First-principles data

DFT-LDA gives the (010) surface of Sr2Ag2In [C2/c] (9.1 Å film) an E_surf of 1.02 J m-2.